formula, symmetry, system, theory, remark, result
clean α-Al2O3(1-102), -, "surface Al atom (bonded to 5 O, and to S of the adsorbate; level with the adsorbate-free surface's top heavy atom) beside reacted H2S (split into SH (on Al) and H (on O)), surface coverage 0.82 nm⁻²", r2SCAN on r2SCAN+rVV10 geometries, other products may be lower, "ground-state Bader charge of Al 2.48 e; Al Bader charge (core-hole state, incl. hole charge) 2.75 e"
bare Al(111), -, "Al atom (in C2H6Al; bonded to 2 C, and to 2 Al of the surface) of the adsorbed product of the step AlHMe2 → AlMe2* + H*, coverage 0.91 per nm²", r2SCAN on r2SCAN+rVV10 geometries, the product may have lower forms, "ground-state Bader charge of Al 1.62 e; Al Bader charge (core-hole state, incl. hole charge) 0.55 e; gain in QTAIM electron population of the adsorbate due to the core hole (exaggerates the charge transfer) 1.74"
amorphous Ta2O5 with a surface OH density of 4.7 nm⁻², -, "Al atom (in C4H10Al; bonded to 2 C, and to 2 O of the surface) of the adsorbed product of the step O-H* + AlEt3 → O-AlEt2* + C2H6, surface coverage 0.79 nm⁻²", r2SCAN on r2SCAN+rVV10 geometries, "one small patch, and a learned potential made the glass; the surface is metastable, as it has a lower form; the product may have lower forms", "ground-state Bader charge of Al 2.36 e; Al Bader charge (core-hole state, incl. hole charge) 2.56 e; gain in QTAIM electron population of the adsorbate due to the core hole (exaggerates the charge transfer) 0.25"
2H-aluminium nitride, -, "V(Al)-Y(Al), charge -3, atom: Al with 4 N at 1.77 to 1.92 Å, 3.2 Å from the defect", r2SCAN meta-GGA, -, ground-state Bader charge of Al 2.39 e; Δq_Bader(Al) relative to the pristine bulk -0.01 e
baddeleyite-type hafnium(IV) oxide, -, "In(Hf)-Al(Hf), charge -2, atom: Al with 6 O at 1.85 to 2.12 Å, part of the defect", r2SCAN meta-GGA, -, ground-state Bader charge of Al 2.52 e
β-Si3N4(0001) surface with 6.0 OH and 6.0 NH groups per nm², -, "Al atom (bonded to O and 2 C, and to O of the surface) of intact adsorbed AlMe2(OiPr), surface coverage 0.67 nm⁻²", r2SCAN on r2SCAN+rVV10 geometries, "the surface is metastable, as it has a lower form", "ground-state Bader charge of Al 2.36 e; Al Bader charge (core-hole state, incl. hole charge) 2.56 e; gain in QTAIM electron population of the adsorbate due to the core hole (exaggerates the charge transfer) 0.15"
pristine iridium (111) substrate, -, "Al atom (in C2H6Al; bonded to 2 C, and to 3 Ir of the surface) of the adsorbed product of the step AlHMe2 → AlMe2* + H*, surface coverage 0.98 nm⁻²", r2SCAN on r2SCAN+rVV10 geometries, the product may have lower forms, "ground-state Bader charge of Al 2.15 e; Al Bader charge (core-hole state, incl. hole charge) 1.53 e; gain in QTAIM electron population of the adsorbate due to the core hole (exaggerates the charge transfer) 1.41"
Ti2AlN, P63/mmc, MAX-phase structure, r2SCAN meta-GGA, -, "Al Bader charge (6 Ti, 6 Al coordination) -0.80 e; q_Bader(Ti), 3-fold N-coordinated site 1.33 e; q_Bader(N), 6-fold Ti-coordinated site -1.87 e"